| formula | symmetry | case | method | remark | result |
|---|---|---|---|---|---|
| Ga4BAs3Sb2 | No. 160 | neutral point defect H_i, pure-element reservoirs, 40-atom supercell | DFT (LDA) | doubtful: it includes the strain energy of another functional's geometry | E_f 0.25 eV |
| Co3NiCu2 | No. 187 | - | vdW-DF2 | - | net magnetic moment μ 0.81 μB per atom |
| lautite (CuAsS) | - | point defect Pb_As, sublattice concentration 1/16 | TM | - | DOS within ~0.4 eV of EF 0.164 states/eV per atom |
| CrCo2(010) surface | No. 63 | 19.1 Å thick | DFT (PBEsol) | - | E_vac − EF 5.17 eV |
| RuNiSi | No. 156 | point defect Zn_Ni (next to 3 Ni, 6 Ru and 5 Si), sublattice concentration 1/12 | r²SCAN+rVV10 | doubtful: it includes the strain energy of another functional's geometry | substitution energy E_sub 1.12 eV |
| RbO3 | P21/c | (001) surface, 3.7 Å film | SevenNet-0 (machine-learned potential) | - | surface formation energy 0.11 J/m^2 |
| YSiTe3 | No. 162 | atomically thin sheet, number of layers: 3 | r²SCAN+D3(BJ) | - | IP 5.91 eV |
| Sn2PtSe4S2 | No. 12 | - | HSE06+D3 | - | density 6.191 g/cm^3; average nearest-neighbor distance 2.522 angstrom; lattice parameter a 14.01 angstrom; cell length b 3.705 angstrom; length of lattice vector c 8.733 angstrom; β (conventional cell) 105.9 degrees |